Simulation summary

[RPBE ΔSCF on r²SCAN+rVV10 geometries] bare (0001)-oriented cobalt surface, surface Co atom (bonded to 9 Co, and to I and Hf of the adsorbate; level with the adsorbate-free surface's top heavy atom; one of 2 alike) beside intact adsorbed HfI4, adsorbate coverage of 1.19 per nm² (remark: its lab check passed, but had no case like this; about the mean of a spin-split line): ΔEB(Co 2p3/2) relative to the substrate line = -0.16 eV